Simulation summary

* BLaPt$_{3}$ (P4mm, No. 99): PET-OMAD-S (machine-learned potential) incompressibility 170 GPa
* NaNbSe$_{4}$Tl$_{2}$ (I$\bar{4}$2m, No. 121): PBEsol incompressibility 24 GPa
* F$_{2}$SeTh (Pmmn, No. 59): PBEsol incompressibility 114 GPa
* PdTa$_{3}$ (Cmmm, No. 65): PET-OMAD-S (machine-learned potential) incompressibility 196 GPa
* Zr3Pt2RuZn3 (P-62m): PET-OMAD-S (machine-learned potential) incompressibility 152 GPa
* Ga$_{2}$MgN$_{4}$Pb (I$\bar{4}$2m, No. 121): PBEsol incompressibility 144 GPa
* Zr$_2$MoRh (P4/mmm): SevenNet-l3i5 (machine-learned potential) incompressibility 156 GPa
* ordered K$_{2}$Se$_{0.5}$Te$_{0.5}$ (R$\bar{3}$m, No. 166): PBEsol incompressibility 16 GPa
* BGa$_{3}$In$_{2}$P$_{6}$ (Pmm2, No. 25): PET-MAD-S 1.6 (machine-learned potential) incompressibility 83 GPa
* Ga$_{7}$MgSr$_{2}$ (C222, No. 21): PET-MAD-S 1.6 (machine-learned potential) incompressibility 49 GPa
* Al$_{7}$Ru (P$\bar{1}$, No. 2): PBEsol incompressibility 115 GPa
* AsB$_{2}$In$_{2}$P$_{3}$ (P$\bar{4}$m2, No. 115): PET-OMAD-S (machine-learned potential) incompressibility 96 GPa
* Co$_{4}$Ga$_{3}$In$_{3}$Mn$_{2}$ (I4/mmm, No. 139): PBEsol incompressibility 138 GPa
* CsGeSb (P3m1): WC incompressibility 29 GPa
* NbP$_{2}$ScV$_{2}$ (I4mm, No. 107): PET-OMAD-S (machine-learned potential) incompressibility 169 GPa
* AlIn$_{2}$N$_{4}$Sc (Amm2, No. 38): PBEsol incompressibility 150 GPa
* Mg$_{2}$O$_{4}$Zr (C2/m, No. 12): PBEsol incompressibility 137 GPa
* ordered Sc$_{0.4}$In$_{0.6}$N (Imm2, No. 44): MACE-MPA-0 (machine-learned potential) incompressibility 115 GPa
* Ge$_{2}$NbSi$_{6}$Ta$_{2}$W (I4mm, No. 107): PBEsol incompressibility 190 GPa
* Al$_{2}$GeO$_{8}$Sc$_{2}$ (C2/m, No. 12): MACE-MPA-0+D3(BJ) (machine-learned potential) incompressibility 157 GPa
* OsV$_{4}$W (Cmmm, No. 65): PBEsol incompressibility 261 GPa
* HfO$_{8}$Si$_{2}$Sn (Cmm2, No. 35): PET-OMAD-S (machine-learned potential) incompressibility 233 GPa
* Mg3Zn3S4Se2 (P3m1): PET-MAD-S 1.6 (machine-learned potential) incompressibility 61 GPa
* HfThF8 (I-4m2): PBEsol incompressibility 61 GPa